{"formula": "Cs2O", "sg": "Pnnm", "case": "(001) surface, 4.2 Å film", "xc": "PET-MAD-S 1.6 (machine-learned potential)", "surface energy [J/m²]": 0.19}
{"formula": "Ta", "sg": "Im-3m", "case": "(110) surface, 9.3 Å film", "xc": "DFT-r2SCAN", "surface energy [J/m²]": 2.51, "observed": "Ta (bcc, Im-3m): mean surface energy = 2.8 J/m²"}
{"formula": "C40 niobium disilicide(0001) slab", "sg": "P6422", "case": "film 4.4 angstroms in thickness", "xc": "DFT (LDA)", "remark": "doubtful: it includes the strain energy of another functional's geometry", "surface energy [J/m²]": 2.42}
{"formula": "magnesium phosphide(11-20) slab", "sg": "P-3m1", "case": "film 8.3 angstroms in thickness", "xc": "DFT-r2SCAN", "remark": "doubtful: it includes the strain energy of another functional's geometry", "surface energy [J/m²]": 0.96}
{"formula": "Ge3SSeTe(0 1 0) slab", "sg": "Cm", "case": "film 8.0 angstroms in thickness", "xc": "PW91", "surface energy [J/m²]": 0.18}
{"formula": "ilmenite-type sodium niobate(10-11) slab", "case": "film 17.7 angstroms in thickness", "xc": "DFT-PBEsol", "surface energy [J/m²]": 0.69}
{"formula": "InGaPAs", "sg": "Cm", "case": "(010) surface, 6.2 Å film", "xc": "PET-OMat-S (machine-learned potential)", "surface energy [J/m²]": 0.58}
{"formula": "InAlPSb(11-20) slab", "sg": "P3m1", "case": "film 6.4 angstroms in thickness", "xc": "PET-OMat-S (machine-learned potential)", "surface energy [J/m²]": 0.32}
{"formula": "hcp lutetium(0001) slab", "case": "film 8.0 angstroms in thickness", "xc": "CHGNet 0.3.0 (machine-learned potential)", "surface energy [J/m²]": 0.69}
{"formula": "Fe2PtNi9(0001) slab", "sg": "P-3m1", "case": "film 18.6 angstroms in thickness", "xc": "PET-OMat-S (machine-learned potential)", "surface energy [J/m²]": 2.20}
{"formula": "In2CTe(11-20) slab", "sg": "R3m", "case": "film 3.9 angstroms in thickness", "xc": "PET-MAD-S 1.6 (machine-learned potential)", "surface energy [J/m²]": 0.44}
{"formula": "Y3In2N5(11-20) slab", "sg": "R-3m", "case": "film 3.4 angstroms in thickness", "xc": "PET-OMat-S (machine-learned potential)", "surface energy [J/m²]": 1.37}
{"formula": "AgAl(11-20) slab", "sg": "R-3m", "case": "film 10.2 angstroms in thickness", "xc": "WC", "remark": "doubtful: it includes the strain energy of another functional's geometry", "surface energy [J/m²]": 1.11}
{"formula": "zinc-blende GaSb", "sg": "F-43m", "case": "(110) surface, 8.6 Å film", "xc": "DFT-r2SCAN", "remark": "doubtful: it includes the strain energy of another functional's geometry", "surface energy [J/m²]": 0.56}
{"formula": "Ru2FeSn", "sg": "Fm-3m", "case": "(110) surface, 6.5 Å film", "xc": "DFT-r2SCAN", "remark": "doubtful: it includes the strain energy of another functional's geometry", "surface energy [J/m²]": 2.01}
{"formula": "TaNbSb2(1 0 0) slab", "sg": "Imm2", "case": "film 9.2 angstroms in thickness", "xc": "DFT-PBE", "remark": "doubtful: it includes the strain energy of another functional's geometry", "surface energy [J/m²]": 1.67}
{"formula": "fluorite-type nickel disilicide(1 1 1) slab", "case": "film 12.4 angstroms in thickness", "xc": "DFT-PBE", "remark": "doubtful: it includes the strain energy of another functional's geometry", "surface energy [J/m²]": 0.97}
{"formula": "Re2Cr(0001) slab", "sg": "P-3m1", "case": "film 19.7 angstroms in thickness", "xc": "DFT-PBE", "remark": "doubtful", "surface energy [J/m²]": 2.24}
{"formula": "TaMoCo2(1 1 0) slab", "sg": "Pmmm", "case": "film 6.5 angstroms in thickness", "xc": "SevenNet-0 (machine-learned potential)", "surface energy [J/m²]": 1.94}
{"formula": "FeNiB2(0 1 0) slab", "sg": "Pmn21", "case": "film 10.4 angstroms in thickness", "xc": "DFT-PBE", "remark": "doubtful", "surface energy [J/m²]": 2.39}
{"formula": "TlTaS3", "sg": "Pnma", "case": "(010) surface, 6.9 Å film", "xc": "DFT-r2SCAN", "surface energy [J/m²]": 0.21}
{"formula": "chalcopyrite CdGeP2", "sg": "I-42d", "case": "(110) surface, 6.1 Å film", "xc": "DFT-PBEsol", "surface energy [J/m²]": 0.75}
{"formula": "TlGaAlP3(0 1 0) slab", "sg": "Imm2", "case": "film 8.0 angstroms in thickness", "xc": "vdW-DF-cx", "remark": "doubtful: it includes the strain energy of another functional's geometry", "surface energy [J/m²]": 0.83}
{"formula": "Ga2AlSb3(11-20) slab", "sg": "P3m1", "case": "film 4.4 angstroms in thickness", "xc": "DFT-PBE", "surface energy [J/m²]": 0.39}